{"formula": "PdTiSc", "sg": "P-62m", "xc": "PBEsol+DMFT", "long-time d-shell moment in the paramagnet (maximum over sites) [μ_B]": 0.293, "maximum instantaneous local moment of a d shell [μ_B]": 1.706, "mass enhancement factor": 1.183}
{"formula": "La3RhS2", "sg": "I4/mmm", "xc": "PBEsol+DMFT", "long-time d-shell moment in the paramagnet (maximum over sites) [μ_B]": 0.039, "maximum instantaneous local moment of a d shell [μ_B]": 1.170, "mass enhancement factor": 1.013}
{"formula": "CrTi6Sb2", "sg": "Amm2", "case": "-2% uniaxial strain along [001]", "xc": "PBEsol+DMFT", "long-time d-shell moment in the paramagnet (maximum over sites) [μ_B]": 0.220, "maximum instantaneous local moment of a d shell [μ_B]": 1.968, "mass enhancement factor": 1.243}
{"formula": "MoFe2Te6", "sg": "C2/m", "xc": "PBEsol+DMFT", "remark": "doubtful: the cells may differ in a second way, such as a distortion that only some of them made, so their differences needn't come from the stated change", "long-time d-shell moment in the paramagnet (maximum over sites) [μ_B]": 0.345}
{"formula": "RhTa4", "sg": "I4/m", "xc": "PBEsol+DMFT", "long-time d-shell moment in the paramagnet (maximum over sites) [μ_B]": 0.031, "maximum instantaneous local moment of a d shell [μ_B]": 1.273, "mass enhancement factor": 1.018}
{"formula": "GaMn4Ge3", "sg": "R3", "case": "+1.2% biaxial strain in the (10-10) plane", "xc": "PBEsol+DMFT", "long-time d-shell moment in the paramagnet (maximum over sites) [μ_B]": 1.583, "maximum instantaneous local moment of a d shell [μ_B]": 2.448, "mass enhancement factor": 3.349}
{"formula": "MnZn", "sg": "P4/mmm", "xc": "PBEsol+DMFT", "long-time d-shell moment in the paramagnet (maximum over sites) [μ_B]": 2.887, "maximum instantaneous local moment of a d shell [μ_B]": 3.176}
{"formula": "CoPd4Ni2Cu", "sg": "P4mm", "case": "+1% biaxial strain in the (001) plane", "xc": "PBEsol+DMFT", "long-time d-shell moment in the paramagnet (maximum over sites) [μ_B]": 1.868, "maximum instantaneous local moment of a d shell [μ_B]": 1.993}
{"formula": "orthorhombic MnCu2GeSe4", "xc": "PBEsol+DMFT", "long-time d-shell moment in the paramagnet (maximum over sites) [μ_B]": 4.794, "maximum instantaneous local moment of a d shell [μ_B]": 4.816}
{"formula": "WCrNi6", "sg": "Pmm2", "xc": "PBEsol+DMFT", "long-time d-shell moment in the paramagnet (maximum over sites) [μ_B]": 1.795, "maximum instantaneous local moment of a d shell [μ_B]": 2.684, "mass enhancement factor": 2.167}
{"formula": "AlMnRuZr", "sg": "F-43m", "case": "-0.8% uniaxial strain along [001]", "xc": "PBEsol+DMFT", "long-time d-shell moment in the paramagnet (maximum over sites) [μ_B]": 2.217, "maximum instantaneous local moment of a d shell [μ_B]": 2.726}
{"formula": "MnCuBaTe3", "sg": "P21/m", "case": "on the lattice of BaCuMnSe3", "xc": "PBEsol+DMFT", "long-time d-shell moment in the paramagnet (maximum over sites) [μ_B]": 2.554, "maximum instantaneous local moment of a d shell [μ_B]": 2.886}
{"formula": "Al3Ni2", "sg": "P63/mmc", "case": "at 6 GPa", "xc": "PBEsol+DMFT", "long-time d-shell moment in the paramagnet (maximum over sites) [μ_B]": 0.027, "maximum instantaneous local moment of a d shell [μ_B]": 0.919, "mass enhancement factor": 1.080}
{"formula": "VTaSi2As2", "sg": "P4mm", "case": "+3.6% biaxial strain in the (110) plane", "xc": "PBEsol+DMFT", "long-time d-shell moment in the paramagnet (maximum over sites) [μ_B]": 0.166, "maximum instantaneous local moment of a d shell [μ_B]": 1.829, "mass enhancement factor": 1.127}
{"formula": "Fe2PtB2", "sg": "P4/mbm", "case": "on the lattice of Fe2NiB2", "xc": "PBEsol+DMFT", "long-time d-shell moment in the paramagnet (maximum over sites) [μ_B]": 0.608, "maximum instantaneous local moment of a d shell [μ_B]": 1.804, "mass enhancement factor": 1.715}
{"formula": "Co2Fe2PtNi3", "sg": "I4mm", "xc": "PBEsol+DMFT", "long-time d-shell moment in the paramagnet (maximum over sites) [μ_B]": 2.234, "maximum instantaneous local moment of a d shell [μ_B]": 2.595}
{"formula": "Au2PdF5", "sg": "C2/m", "case": "+1% uniaxial strain along [100]", "xc": "PBEsol+DMFT", "long-time d-shell moment in the paramagnet (maximum over sites) [μ_B]": 1.722, "maximum instantaneous local moment of a d shell [μ_B]": 1.800}
{"formula": "Al4VCr3", "sg": "P4/mmm", "xc": "PBEsol+DMFT", "long-time d-shell moment in the paramagnet (maximum over sites) [μ_B]": 2.850, "maximum instantaneous local moment of a d shell [μ_B]": 3.241}
{"formula": "Mo2Zr2CN3", "sg": "Imm2", "xc": "PBEsol+DMFT", "long-time d-shell moment in the paramagnet (maximum over sites) [μ_B]": 0.216, "maximum instantaneous local moment of a d shell [μ_B]": 1.721, "mass enhancement factor": 1.185}
{"formula": "Zn7Ru", "sg": "Fm-3m", "xc": "PBEsol+DMFT", "long-time d-shell moment in the paramagnet (maximum over sites) [μ_B]": 0.133, "maximum instantaneous local moment of a d shell [μ_B]": 1.335, "mass enhancement factor": 1.095}
{"formula": "Fe3Co3Pt2", "sg": "Fmmm", "case": "-0.75% biaxial strain in the (010) plane", "xc": "PBEsol+DMFT", "long-time d-shell moment in the paramagnet (maximum over sites) [μ_B]": 2.236, "maximum instantaneous local moment of a d shell [μ_B]": 2.614}
{"formula": "MnYC", "sg": "P42/mmc", "xc": "PBEsol+DMFT", "remark": "not the ground state", "long-time d-shell moment in the paramagnet (maximum over sites) [μ_B]": 2.996, "maximum instantaneous local moment of a d shell [μ_B]": 3.272}
{"formula": "NiCoSrP2", "sg": "F222", "case": "I-4m2 order", "xc": "PBEsol+DMFT", "long-time d-shell moment in the paramagnet (maximum over sites) [μ_B]": 0.329, "maximum instantaneous local moment of a d shell [μ_B]": 1.436, "mass enhancement factor": 1.356}
{"formula": "Ti6Sc2N", "sg": "Fm-3m", "xc": "PBEsol+DMFT", "long-time d-shell moment in the paramagnet (maximum over sites) [μ_B]": 0.228, "maximum instantaneous local moment of a d shell [μ_B]": 1.674, "mass enhancement factor": 1.242}